Task: estimate the r²SCAN with HSE06 band edges result for a N-site vacancy (V_N) in Zr2N2Se (space group P63/mmc, no. 194) (remark: further charges may be stable).
Answer: no. of unpaired electrons for defect charge +3 0.00, no. of unpaired electrons for defect charge +2 1 and no. of unpaired electrons for defect charge +1 0.00

Task: estimate the r²SCAN with HSE06 band edges result for Sb replacing Zn (Sb_Zn) in zincite (ZnO) (remark: further charges may be stable).
Answer: no. of unpaired electrons for defect charge +3 0.00, no. of unpaired electrons for defect charge +2 1 and no. of unpaired electrons for defect charge +1 0.00

Q: What does r²SCAN with HSE06 band edges give for a native Sn interstitial (Sn_i) in half-Heusler ScAuSn (remark: further charges may be stable)?
A: The no. of unpaired electrons for defect charge +2 is 0.00 and the no. of unpaired electrons for defect charge +1 is 1.

Q: What does r²SCAN with HSE06 band edges give for C replacing O (C_O) in MgO2 (space group Pa-3, no. 205)?
A: The no. of unpaired electrons for defect charge +2 is 0.00, the no. of unpaired electrons for defect charge +1 is 1, the no. of unpaired electrons for defect charge 0 is 0.00, the no. of unpaired electrons for defect charge -1 is 1 and the no. of unpaired electrons for defect charge -2 is 0.00.

Task: estimate the r²SCAN with HSE06 band edges result for a vanadium-site vacancy (v_V) in V2Te2O9 (space group P21/c, no. 14) (on the 4e position, fractional coordinates 0.29, 0.54, 0.26).
Answer: no. of unpaired electrons for defect charge +3 0.00, no. of unpaired electrons for defect charge +2 1, no. of unpaired electrons for defect charge +1 0.00, no. of unpaired electrons for defect charge 0 1, no. of unpaired electrons for defect charge -1 0.00 and no. of unpaired electrons for defect charge -3 0.00

Task: estimate the r²SCAN with HSE06 band edges result for a native Y interstitial (Y_i) in yttrium aluminium monoclinic (Y4Al2O9).
Answer: no. of unpaired electrons for defect charge +3 0.00, no. of unpaired electrons for defect charge +2 1, no. of unpaired electrons for defect charge +1 0.00, no. of unpaired electrons for defect charge 0 1, no. of unpaired electrons for defect charge -1 0.00 and no. of unpaired electrons for defect charge -2 1

Q: What does r²SCAN with HSE06 band edges give for a Ba-site vacancy (V_Ba) in Ba2GaNbO6 (space group Fm-3m, no. 225)?
A: The no. of unpaired electrons for defect charge +2 is 0.00, the no. of unpaired electrons for defect charge -1 is 1 and the no. of unpaired electrons for defect charge -2 is 0.00.

Task: estimate the r²SCAN with HSE06 band edges result for a W antisite on the Mg site (W_Mg) in Mg3WN4 (space group Pmn21, no. 31) (Wyck. 4b, frac. coords. 0.25 0.33 0.5).
Answer: no. of unpaired electrons for defect charge +4 0.00, no. of unpaired electrons for defect charge +3 1, no. of unpaired electrons for defect charge +2 2, no. of unpaired electrons for defect charge +1 1, no. of unpaired electrons for defect charge 0 0.00 and no. of unpaired electrons for defect charge -1 1

Task: estimate the r²SCAN+rVV10 with HSE06 band edges result for Cr replacing Al (Cr_Al) in ordered AgAlTe1.5S0.5 (space group C2, no. 5).
Answer: no. of unpaired electrons for defect charge +1 2, no. of unpaired electrons for defect charge 0 3, no. of unpaired electrons for defect charge -1 4 and no. of unpaired electrons for defect charge -2 5

Task: estimate the r²SCAN+rVV10 with HSE06 band edges result for W on Sb's site in CsSbH2Cl8 (space group P-1) (remark: further charges may be stable).
Answer: no. of unpaired electrons for defect charge +1 0.00 and no. of unpaired electrons for defect charge 0 1

Task: estimate the r²SCAN with HSE06 band edges result for a native Pt interstitial (Pt_i) in Li2Pt(IO3)6 (space group P3, no. 143) (remark: further charges may be stable).
Answer: no. of unpaired electrons for defect charge +4 0.00, no. of unpaired electrons for defect charge +2 0.00, no. of unpaired electrons for defect charge +1 1 and no. of unpaired electrons for defect charge 0 0.00

Q: What does r²SCAN with HSE06 band edges give for Cl replacing O (Cl_O) in brookite TiO2 (on the 8c site with fractional coordinates (0.18, 0.51, 0.35)) (remark: further charges may be stable)?
A: The no. of unpaired electrons for defect charge +1 is 0.00 and the no. of unpaired electrons for defect charge 0 is 1.

Task: estimate the r²SCAN+rVV10 with HSE06 band edges result for an interstitial Cu atom (Cu_i) in PdSeO3 (space group P21/m, no. 11) (remark: further charges may be stable).
Answer: no. of unpaired electrons for defect charge +1 0.00 and no. of unpaired electrons for defect charge 0 1

Q: What does r²SCAN+rVV10 with HSE06 band edges give for Mn on Ge's site in Ag2CdGeTe2Se2 (space group C2) (remark: further charges may be stable)?
A: The no. of unpaired electrons for defect charge +1 is 2 and the no. of unpaired electrons for defect charge -1 is 4.

Q: What does r²SCAN with HSE06 band edges give for an Al antisite on the S site (Al_S) in BaAl4S7 (space group Pmn21, no. 31) (Wyck. 4b, frac. coords. 0.25 0.17 0.03) (remark: further charges may be stable)?
A: The no. of unpaired electrons for defect charge +3 is 0.00, the no. of unpaired electrons for defect charge +1 is 0.00, the no. of unpaired electrons for defect charge 0 is 1, the no. of unpaired electrons for defect charge -1 is 0.00, the no. of unpaired electrons for defect charge -2 is 1 and the no. of unpaired electrons for defect charge -3 is 0.00.

Q: What does r²SCAN with HSE06 band edges give for Br on As's site in zinc-blende GaAs (space group F-43m) (remark: further charges may be stable)?
A: The no. of unpaired electrons for defect charge +2 is 0.00 and the no. of unpaired electrons for defect charge +1 is 1.